- the gas-phase dissociative ionization e⁻ + c-C4H6F2 → C4H6F⁺ (SMILES F[C]1CCC1) + F + 2 e⁻, parent molecule: 1,1-difluorocyclobutane: PBE0-D3(BJ)//ωB97X-D3(BJ) thermochemical threshold at 0 K 12.18 eV
- gas-phase reaction Al(NHMe)3 → Al(NHMe)2 + NHMe: a collision-limit estimate on r²SCAN-D4//PBE0-D3(BJ) (remark: not checked against measurements) upper limit of log10 k∞ (k∞ in s⁻¹) at 200 °C -22.5, upper limit of log10 k∞ (k∞ in s⁻¹) at 300 °C -15.1, upper limit of log10 k∞ (k∞ in s⁻¹) at 400 °C -10.0
- theta-Al₂O₃, H-H pair (Hᵢ–Hᵢ), charge 0, Cs symmetry, local vibrational mode: the 2nd highest of 5, mainly a rattling of the whole H2 molecule: RPBE at r²SCAN's lattice harmonic vibrational frequency 1280 cm^-1
- SiMe3(NEt2) adsorbed on bare α-MoO3(010), coverage 0.77 per nm², reacted: its Si on 1 O, rearranged, and in the adsorbate 1 Si-C bond opened and 1 C-N bond formed: rev-vdW-DF2//r²SCAN+rVV10 (remark: not checked against measurements; electrons probably enter the slab's conduction band, so it's sensitive to the cell and method; other products may be lower) energy of reactive adsorption from the gas phase, negative for exothermic adsorption -2.36 eV
- gas-phase reaction Sc(iPr-fmd)3 → Sc(iPr-fmd)2 + iPr-fmd, iPr-fmd: N,N'-diisopropylformamidinato: PBE0-D3(BJ) Sc-N bond length to the leaving ligand in the reactant 2.201 Å, total WMBO to the leaving ligand 0.84, q_Bader(leaving ligand) in the reactant -0.70 e, electronic bond dissociation energy without fragment relaxation 519 kJ/mol
- polar orthorhombic (Pca21) Hf0.5Zr0.5O2 with Er on 12.5% of the cation sites and compensating vacancies on 3.12% of the O sites, stress-free, one quasi-random Hf14Zr14Er4O62 cell, uniform polarization reversal through the tetragonal structure: HSE06 on r²SCAN+rVV10 geometries (remark: not checked against measurements; the reversed state isn't stable) barrier to reach the tetragonal phase 21.6 meV per formula unit
- gaseous Mo(OH)2Br2: ωB97M-V//ωB97X-D3(BJ) multiplicity of the most stable spin state 3
- the reaction CHCHCHCHCH* → CHCHCHCHC* + H* on Co(0001): harmonic transition-state theory on optB88-vdW//rev-vdW-DF2 (remark: the same calculation in rev-vdW-DF2 missed its lab check on barriers) log10 of the forward rate coefficient in s⁻¹ at 200 °C 10.5, log10 of the forward rate coefficient in s⁻¹ at 300 °C 11.1, log10 of the forward rate coefficient in s⁻¹ at 400 °C 11.4, log10 of the reverse rate constant in s⁻¹ at 300 °C, per site at unit coverages 8.7